First-principles data

Formula; Space group; Method; Magnetisation μ0M [T]; P(EF) [%]
Sr₄In₂Ga; R3̄m; r²SCAN; 0.044; -85